Crystal; Space group; System; Functional; Remark; Result
ZrN; Fm-3m, no. 225; Ge dissolved, chemical-potential range limited by precipitation of the pure elements or by vacancies forming spontaneously, without other compounds as competing phases; PBEsol on r2SCAN geometries; not checked against measurements; "Q_int (equilibrium, Zr-rich, from the most stable site) 8.66 eV; Q_int (equilibrium, N-rich, from the most stable site) 9.40 eV"
Nb2N; P-31m, no. 162; Mn dissolved, chemical-potential range limited by precipitation of the pure elements or by vacancies forming spontaneously, without other compounds as competing phases; optB86b-vdW on r2SCAN geometries; not checked against measurements; "Q_int (equilibrium, Nb-rich, from the most stable site) 3.39 eV; Q_int (equilibrium, N-rich, from the most stable site) 4.96 eV"
TiSi2; Cmcm, no. 63; Rh dissolved, chemical-potential range limited by precipitation of the pure elements or by vacancies forming spontaneously, without other compounds as competing phases; PBEsol on r2SCAN geometries; not checked against measurements; "Q_int (equilibrium, Ti-rich, from the most stable site) 5.31 eV; Q_int (equilibrium, Si-rich, from the most stable site) 4.30 eV"
Ta2C; P-3m1, no. 164; In dissolved, chemical-potential range limited by precipitation of the pure elements or by vacancies forming spontaneously, without other compounds as competing phases; DFT (r2SCAN); not checked against measurements; "Q_int (equilibrium, Ta-rich, from the most stable site) 9.09 eV; Q_int (equilibrium, C-rich, from the most stable site) 10.19 eV"
TaN; P-6m2, no. 187; Re dissolved, chemical-potential range limited by precipitation of the pure elements or by vacancies forming spontaneously, without other compounds as competing phases; DFT (r2SCAN); not checked against measurements; "Q_int (equilibrium, Ta-rich, from the most stable site) 11.78 eV; Q_int (equilibrium, N-rich, from the most stable site) 14.44 eV"
RuSi; Pm-3m, no. 221; Ta dissolved, chemical-potential range limited by precipitation of the pure elements or by vacancies forming spontaneously, without other compounds as competing phases; RPBE on r2SCAN geometries; "not checked against measurements; this route is in doubt"; "Q_int (equilibrium, Ru-rich, from the most stable site) 8.44 eV; Q_int (equilibrium, Si-rich, from the most stable site) 8.28 eV"